First-principles data

| Crystal | Case | Functional | Remark | s-orbital spin population in the atom's PAW sphere [electrons] | Atomic p spin population (PAW sphere) [electrons] | on-site d spin population (PAW sphere) [electrons] |
|---|---|---|---|---|---|---|
| reduced-density amorphous InGaZnO$_4$ (ρ = 4.75 g cm⁻³) | Ga atom (neighbours O at 1.83, 1.84, 1.89 and 1.92 Å; nearest metal In at 3.09 Å; 4.25 Å from the defect) at an O vacancy with one H 4.1 Å away (charge 0; as H on metal; the missing O was bonded to 1 In and 2 Ga; the metals nearest to the vacant site are In at 1.7 Å, Ga at 2.3 Å, Zn at 2.3 Å, Zn at 3.8 Å and Ga at 3.8 Å) | r2SCAN | a learned potential made the glass; this form is never the stable one in HSE06 | 0.003 | 0.003 | 0.001 |